With one-shot HSE06 on r2SCAN+rVV10 orbitals and geometries, we obtain for a free-standing (110) film of 10 cation layers cut from rock salt (Fm-3m) MgO (2×2 cell, with 2 HF taken up on each face per 50 Å² cell) (remark: not checked against measurements; sensitive to the arrangement of H; the k-mesh can miss a band edge) an E_vac − E_CBM(bulk) averaged over both faces of 1.28 eV. Calculations on v_Al in Al2Ca (space group #227) with PBEsol (remark: the same calculation in r2SCAN missed its lab check on diffusion in compounds) yield an effective energy of formation of the defect at 300 °C, stoichiometric crystal of 1.30 eV. Calculations on B20 CoSi with RPBE//rev-vdW-DF2 (remark: not checked against measurements) yield a harmonic ΔG of formation at 200 °C of -0.541 eV/atom, a harmonic ΔG of formation at 300 °C of -0.539 eV/atom and a harmonic ΔG of formation at 400 °C of -0.537 eV/atom. With r2SCAN-D4//ωB97X-D3(BJ), we obtain for electron-impact dissociative attachment of GeH3(NiPr2) gas forming GeH2(NiPr2) and H⁻ (remark: not checked against measurements) a thermochemical reaction threshold ΔE(0 K) of 2.47 eV.